| Compound | Symmetry | System | experimental value | Functional | Remark | Result |
|---|---|---|---|---|---|---|
| chlorinated rutile TiO2(110), with 2.6 terminal Cl and 2.6 bridging Cl per nm² | - | etch step *TiCl + HF(g) → *TiCl-F + H (on 1 O) (HF splitting its H-F bond), 1.15 nm² cell | - | HSE06-D3(BJ)//r2SCAN+rVV10 | not checked against measurements; a barrierless path may exist; a higher saddle may lie on the way; includes the strain of a crowded layer; other bonds change too; sensitive to the slab's thickness; the product isn't quite the equation's; the saddle covers only a later part of the step; the saddle covers only part of the step; the saddle may be that of another motion | reverse activation energy 0.59 eV |
| gallium zinc oxide (amorphous, 1 Ga per 5 Zn) | - | Zn atom (bonded to 4 O; 3.86 Å from the defect) at an O vacancy holding two H (charge +2; as one H on metal and a hydroxyl; the missing O was bonded to 4 Zn; nearest metals Zn at 1.9 Å, Zn at 1.9 Å, Zn at 2.3 Å, Zn at 2.9 Å and Zn at 3.1 Å) | - | r2SCAN | not checked against measurements; a learned potential made the glass; without the cell's charged background, about 0.2 eV higher per unit of positive charge; with the core hole its sign may differ | Zn 1s binding energy shift in the initial-state approximation, relative to the Zn mean in the pristine film 0.01 eV; initial-state Zn 1s core-level binding energy shift relative to the same atom in the defect-free structure 0.11 eV |
| reaction Al(CH3CH(CH2)CH3)I2* → Al(CH3CH(CH2)CH3)I* + I* on Al/Cu-terminated η2-CuAl(001) (axes b < c < a) | - | - | - | r2SCAN+rVV10//rev-vdW-DF2 | the same calculation in rev-vdW-DF2 missed its lab check; no saddle was found on the path | barrier along the proposed path, relative to the adsorbed reactant 0.49 eV; barrier along the proposed path, relative to the gas-phase reactant -2.09 eV |
| third transition state for Si–N bond cleavage by aqueous HF$_{2}$⁻ in the silicon nitride cluster model Si(OH)$_{3}$-NH$_{2}$ | - | 1 further explicit water, etchant at 1 mol/L, associative path; at this point: Si-N breaks | - | ωB97M-V/SMD//B3LYP-D4 | - | Si–N(leaving group) Wiberg bond index 0.23; charge of the central Si in Knizia's intrinsic atomic orbital scheme 1.93 e; intrinsic atomic orbital (IAO) charge of the departing nitrogen -0.82 e |
| indium zinc oxide (amorphous, 1 In per 2 Zn) | - | O atom (bonded to 4 Zn; 3.22 Å from the defect) at an O vacancy holding one H (charge -1; as H on metal; the missing O was bonded to 4 Zn; nearest metals Zn at 1.7 Å, Zn at 1.7 Å, Zn at 1.9 Å, Zn at 2.3 Å and Zn at 3.2 Å) | - | LAK on r2SCAN geometries | such values missed their lab check; a learned potential made the glass; it may ionize in a larger cell; metals trap two of the electrons, and in HSE06 such forms are almost never as stable as charge +1; the sign means little, as η is near 1 | C_Q (e²qQ/h) of ¹⁷O -1.17 MHz |
| Si | Fd-3m | V on Si's site at the perfect screw dislocation, Burgers vector 1/2⟨110⟩, line along ⟨110⟩, core structure: glide set, reconstructed with a double period, one defect per 15.4 Å of line | - | r2SCAN | - | d$_{NN}$(V) at the dislocation core, q = -1 2.35 Å; net atomic charge of V at the dislocation core from Löwdin population analysis, charge state -1 0.69 e; Hirshfeld μ(V), core site, charge state -1 1.80 μ_B; separation between the most favourable binding site and the centre of the dislocation core in charge state -1 0.7 Å; excess Voronoi volume of its most stable site in the clean dislocation core, for charge state -1 4.5 % |
| alpha-Al2O3 | R-3c | W on Al's site, net spin 0 μB at charge -3 and 1 μB at charge -4 | - | DD-r2SCAN | one charge is never the lowest (negative U); a lower electronic state was found; an unsure charge correction; a lower state was found; such values missed their lab check | reorganization energy in charge state -3, from the optimized geometry of charge state -4 1.91 eV |
| solid Cr(C9H10S)(CO)3 (C9H10S has SMILES CC1SCc2ccccc21) | - | molecular crystal, space group P21, 2 formula units per primitive cell | - | rev-vdW-DF2 | this method missed its lab check on differences between like compounds | zero-point energy change on sublimation -3.8 kJ mol⁻¹ |
| amorphous Ga-Zn oxide (Ga:Zn = 1:1) | - | Zn atom (bonded to 5 O; to 4 O without the defect; 2.83 Å from the defect) at an O vacancy (charge +2; the missing O was bonded to 1 Ga and 2 Zn; nearest metals Zn at 1.9 Å, Ga at 2.4 Å, Zn at 2.4 Å, Ga at 2.7 Å and Zn at 2.8 Å) | - | HSE06 on r2SCAN geometries | such values missed their lab check; a learned potential made the glass; the sign means little, as η is near 1 | C_Q(⁶⁷Zn) -12.6 MHz |
| excess In atom in non-crystalline HfO$_{2}$ | - | charge +1, Fermi level at mid-gap, mean over cells' lowest sites | - | DD-PBE0 on r2SCAN geometries | not checked against measurements; a learned potential made the glass | dissolution energy with respect to a free In atom -1.08 eV |
| gas-phase insertion pathway from MoBr$_{4}$ + SiH$_{2}$ to Mo(SiH$_{2}$Br)Br$_{3}$ | - | - | - | PW6B95-D3(BJ)//ωB97X-D3(BJ) | the same calculation in ωB97M-V missed its lab check on transition metals' reaction enthalpies | molar reaction enthalpy Δ$_{r}$H at T = 298 K -231.3 kJ mol⁻¹ |
| reactant complex of the gas-phase addition WO2Cl2 + SiH3N(CH3)2 → WO(N(CH3)2)(SiH3O)Cl2 | - | singlet | - | PW6B95-D3(BJ)//ωB97X-D3(BJ) | not checked against measurements | H(298 K) − ΣH(free reactants, 298 K) -71.6 kJ mol⁻¹ |
| vanadium on Mo's site beside O on Te's site in free-standing monolayer 2H-MoTe2 | - | - | - | HSE06 | such sites, shapes and spins missed their lab check | Bader net charge on oxygen in charge state -1 -1.17 e; separation between the V atom and its closest neighbour, O, for q = -2 1.96 Å; Bader net charge on vanadium in charge state -2 1.27 e; separation between the O atom and its closest neighbour, V, for q = -2 1.96 Å; Bader net charge on oxygen in charge state -2 -1.17 e |
| ZrSiO$_{4}$ | #141 | F$_\text{O}$-F$_\text{O}$, charge +1, spin 1/2, about C2 symmetry, nucleus: O with 1 Si at 1.64 Å and 2 Zr at 2.14 to 2.33 Å, 2.33 Å from the atom with the most spin, mean of 2 alike | - | HSE06 | this charge is never the stable one | isotropic hyperfine parameter a for ¹⁷O 0.93 MHz; anisotropic part b of the ¹⁷O hyperfine interaction (A∥ = a$_{iso}$ + 2b) -1.02 MHz; ¹⁷O quadrupolar coupling constant C$_{Q}$ -3.11 MHz; nuclear quadrupole coupling asymmetry η 0.82; Voronoi spin population of the atom 0.014 electrons |
| individual platinum atom adsorbed on the (100) surface of copper under an equibiaxial compressive strain of 3% | - | - | - | r2SCAN+rVV10 | - | minimum adatom–Cu distance at the TS of the lowest-barrier hop 2.34 Å; vertical distance above the clean surface's outermost atom at the saddle of the minimum-barrier hop 1.82 Å; Bader charge at the transition state of the lowest-barrier hop -0.50 e; Hirshfeld spin moment (absolute value) of the diffusing adatom at the top of the lowest hopping barrier 0.00 μ_B |
| CoSi | #198 | B20 structure | a = 4.447 Å (FeSi type (B20), X-ray diffraction) | RPBE | - | a 4.455 Å |